RaCoO6At (P312) / DFT (PBEsol) / elastic constant C13 54.48 GPa / elastic constant C33 120.6 GPa / elastic constant C44 33.72 GPa / Poisson's ratio (Hill average) 0.321 / longitudinal speed of sound in a polycrystal 4.533 km/s / transverse speed of sound in a polycrystal 2.330 km/s
Ti5Co4Cu (P4/mmm) / DFT (PBEsol) / elastic constant C13 146.6 GPa / elastic constant C33 162.4 GPa / elastic constant C44 61.71 GPa / largest spin moment on one atom 0.725 μB / Poisson's ratio (Hill average) 0.384 / longitudinal speed of sound in a polycrystal 5.608 km/s
BaPbCl4 (P4/mmm) / optB88-vdW / elastic constant C13 25.98 GPa / elastic constant C33 65.20 GPa / elastic constant C44 6.32 GPa / Poisson's ratio (Hill average) 0.373 / longitudinal speed of sound in a polycrystal 3.502 km/s / transverse speed of sound in a polycrystal 1.573 km/s
TaCuZn2 (P4/mmm) / DFT (PBEsol) / elastic constant C13 128.4 GPa / elastic constant C33 179.6 GPa / elastic constant C44 114.2 GPa / Poisson's ratio (Hill average) 0.307 / longitudinal speed of sound in a polycrystal 4.690 km/s / transverse speed of sound in a polycrystal 2.477 km/s
FeCoPt4Ni4 (P4mm) / DFT (PBEsol) / elastic constant C13 197.9 GPa / elastic constant C33 305.8 GPa / elastic constant C44 136.2 GPa / largest spin moment on one atom 2.791 μB / Poisson's ratio (Hill average) 0.312 / longitudinal speed of sound in a polycrystal 5.076 km/s
YMnVSi2 (I-4m2) / DFT (r2SCAN) (remark: doubtful) / elastic constant C13 59.03 GPa / elastic constant C33 222.1 GPa / elastic constant C44 80.81 GPa / largest spin moment on one atom 3.182 μB / Poisson's ratio (Hill average) 0.246
PdNi4 (I4/m) / DFT (PBEsol) / elastic constant C13 185.3 GPa / elastic constant C33 291.4 GPa / elastic constant C44 127.2 GPa / largest spin moment on one atom 0.692 μB / Poisson's ratio (Hill average) 0.319 / longitudinal speed of sound in a polycrystal 5.837 km/s
Na2MgSnSe4 (I-4) / DFT (r2SCAN) / elastic constant C13 24.03 GPa / elastic constant C33 20.03 GPa / elastic constant C44 14.15 GPa / Poisson's ratio (Hill average) 0.360 / longitudinal speed of sound in a polycrystal 3.061 km/s / transverse speed of sound in a polycrystal 1.432 km/s
Pt2PdNi6 (P42/mnm) / DFT (PBEsol) / elastic constant C13 192.9 GPa / elastic constant C33 322.5 GPa / elastic constant C44 130.4 GPa / largest spin moment on one atom 0.746 μB / Poisson's ratio (Hill average) 0.321 / longitudinal speed of sound in a polycrystal 5.275 km/s
BaPtZn (P-6m2) / DFT (PBEsol) / elastic constant C13 37.75 GPa / elastic constant C33 68.67 GPa / elastic constant C44 23.69 GPa / Poisson's ratio (Hill average) 0.349 / longitudinal speed of sound in a polycrystal 3.148 km/s / transverse speed of sound in a polycrystal 1.518 km/s
FeCo3Ni2 (P3m1) / DFT (PBEsol) / elastic constant C13 120.0 GPa / elastic constant C33 421.0 GPa / elastic constant C44 70.04 GPa / largest spin moment on one atom 2.244 μB / Poisson's ratio (Hill average) 0.316 / longitudinal speed of sound in a polycrystal 6.055 km/s
Sc3CrS6 (R-3) / DFT (PBEsol) / elastic constant C13 44.44 GPa / elastic constant C33 118.6 GPa / elastic constant C44 51.22 GPa / largest spin moment on one atom 2.596 μB / Poisson's ratio (Hill average) 0.230
MgScS2 (R-3m) / DFT (PBEsol) / elastic constant C13 58.85 GPa / elastic constant C33 154.3 GPa / elastic constant C44 67.60 GPa / Poisson's ratio (Hill average) 0.239 / longitudinal speed of sound in a polycrystal 7.218 km/s / transverse speed of sound in a polycrystal 4.225 km/s
TiAuAl (P-6m2) / DFT (PBEsol) / elastic constant C13 82.42 GPa / elastic constant C33 203.2 GPa / elastic constant C44 62.28 GPa / Poisson's ratio (Hill average) 0.298 / longitudinal speed of sound in a polycrystal 4.996 km/s / transverse speed of sound in a polycrystal 2.682 km/s
Co2Cu5Al (R-3m) / DFT (PBEsol) / elastic constant C13 94.88 GPa / elastic constant C33 302.4 GPa / elastic constant C44 59.64 GPa / largest spin moment on one atom 1.573 μB / Poisson's ratio (Hill average) 0.317
CrMnAl (I4mm) / DFT (PBEsol) / elastic constant C13 147.6 GPa / elastic constant C33 310.2 GPa / elastic constant C44 154.7 GPa / Poisson's ratio (Hill average) 0.230 / longitudinal speed of sound in a polycrystal 7.946 km/s / transverse speed of sound in a polycrystal 4.708 km/s
ScCuOS (R-3m) / DFT (PBEsol) / elastic constant C13 94.75 GPa / elastic constant C33 220.1 GPa / elastic constant C44 72.31 GPa / Poisson's ratio (Hill average) 0.314 / longitudinal speed of sound in a polycrystal 6.619 km/s / transverse speed of sound in a polycrystal 3.449 km/s
KLi2LuSb2 (P-3m1) / DFT (PBEsol) / elastic constant C13 15.45 GPa / elastic constant C33 34.54 GPa / elastic constant C44 16.78 GPa / Poisson's ratio (Hill average) 0.194 / longitudinal speed of sound in a polycrystal 3.352 km/s / transverse speed of sound in a polycrystal 2.066 km/s
AlPSe3 (R3) / rVV10 / elastic constant C13 8.96 GPa / elastic constant C33 34.68 GPa / elastic constant C44 5.83 GPa / Poisson's ratio (Hill average) 0.372
Ga6AlN7 (R3m) / DFT (PBEsol) / elastic constant C13 86.93 GPa / elastic constant C33 396.9 GPa / elastic constant C44 92.65 GPa / Poisson's ratio (Hill average) 0.263 / Vickers hardness (empirical estimate) 16.20 GPa
Ta2CrMn3 (R-3m) / DFT (PBEsol) / elastic constant C13 182.6 GPa / elastic constant C33 389.7 GPa / elastic constant C44 80.88 GPa / largest spin moment on one atom 0.872 μB / Poisson's ratio (Hill average) 0.337
AsSeCl (P63mc) / rVV10 / elastic constant C13 16.33 GPa / elastic constant C33 39.53 GPa / elastic constant C44 12.06 GPa / Poisson's ratio (Hill average) 0.270
RaCd2P2 (P-3m1) / DFT (PBEsol) / elastic constant C13 32.86 GPa / elastic constant C33 104.2 GPa / elastic constant C44 29.60 GPa / Poisson's ratio (Hill average) 0.255 / longitudinal speed of sound in a polycrystal 3.894 km/s / transverse speed of sound in a polycrystal 2.232 km/s
Mn2ZnC (P63/mmc) / DFT (PBEsol) / elastic constant C13 114.1 GPa / elastic constant C33 295.1 GPa / elastic constant C44 97.84 GPa / largest spin moment on one atom 1.848 μB / Poisson's ratio (Hill average) 0.271